r2SCAN meta-GGA run on orthorhombic NdNiO3 (remark: 4f moments left out) finished: magnetization M = 0.20 μB per atom